Computed values

delafossite LuAgO2 in R-3m, rhombohedral | G0W0 with spin-orbit coupling | calculated bandgap energy 3.89 eV